Simulation summary

Calculations on Mg substituting for Al at the coincidence interface of RuAl(110) with O-terminated α-quartz SiO2(0001) (substituting on the most compressed Al site, one solute atom per 1.26 nm², matched at 10:6 surface cells, rotated by 0°, SiO2 strained by 1.1% and -1%) with r2SCAN meta-GGA (remark: not checked against measurements; an idealized interface, with no sites tried inside the SiO2; the partner has distorted; may not be fully relaxed; the host has moments that may be an artifact; the interface was relaxed in a higher electronic state) yield a segregation energy relative to a substitutional site in bulk RuAl (negative = favorable segregation) of -2.30 eV.
Calculations on Cu replacing Al at the Σ7 (321) symmetric tilt boundary about [-111] in CsCl-type RuAl (one solute atom per 1.00 nm²) with DFT (PBEsol) (remark: not checked against measurements) yield an E_seg,min (from a substitutional site in bulk RuAl, negative if bound) of -0.41 eV.